DFT results

1. ZnSnO2 (space group P4mm): r2SCAN+D3(BJ) (remark: doubtful) hole mass (harmonic mean over directions) 0.875 m_e